First-principles data

- non-crystalline SiO2 with 4.1 surface OH groups per square nanometer, reaction O-H* + Mo(cht)(CO)3 → O-Mo(CO)3(cht·H)* (Mo(cht)(CO)3 = tricarbonyl(cycloheptatriene)molybdenum) at a full inhibitor layer of (dimethylamino)trimethylsilane (bound by SiMe3(NMe2) + H* → SiC3H9* + C2H7N; 2.8 per nm²), 1.45 nm² cell: ωB97M-V//r2SCAN+rVV10 (remark: not checked against measurements; from a constrained structure, not a true saddle; one patch of a glass that a learned potential made; the slab has a lower form; the true top may be higher) transition-state level, with the zero of energy at the separated reactants 1.84 eV, transition-state energy relative to the adsorbed state 2.53 eV, transition-state destabilization by the inhibitor (positive if raised), inhibited minus uninhibited surface at their respective best sites 1.81 eV
- monoclinic HfO2 (P21/c), Ba on Hf's site, net spin 1 μB at charge -1 and 0 μB at charge -2: HISS (remark: one charge is never the lowest (negative U); such values missed their lab check) relaxation energy in charge state -1, from the equilibrium geometry of charge state -2 1.39 eV, Huang–Rhys factor S for relaxation in charge state -1 from the geometry of charge state -2 53, 1D effective phonon energy ħΩ, charge -1, -1/-2 CCD 22 meV, relaxation energy in charge state -2, from the equilibrium geometry of charge state -1 1.78 eV, Huang–Rhys factor S for relaxation in charge state -2 from the geometry of charge state -1 69, 1D effective phonon energy ħΩ, charge -2, -1/-2 CCD 23 meV
- InGaZnO4 (amorphous), Zn atom (bonded to 5 O; 3.94 Å from the defect) at an O vacancy (charge 0; the missing O was bonded to 3 In and 1 Ga; nearest metals In at 1.8 Å, In at 2.0 Å, In at 2.2 Å, Ga at 2.4 Å and Ga at 3.3 Å): LAK on r2SCAN geometries (remark: such values missed their lab check; a learned potential made the glass) ⁶⁷Zn quadrupole coupling constant (C_Q) 29.8 MHz
- diamond cubic silicon (Fd-3m), C_i, in its lowest form at each charge: HSE minimum eigenvalue of the elastic dipole tensor P(q = -1), electron chemical potential at the VBM (positive for a defect that expands the host) -6.5 eV, intermediate principal component of the defect elastic dipole in charge state -1, Fermi energy at the valence-band maximum, positive for a defect that expands the host 2.5 eV, P_1 in the -1 charge state for E_F = E_v (elastic dipole principal values ordered P_1 ≥ P_2 ≥ P_3, positive for dilatation of the crystal) 14.9 eV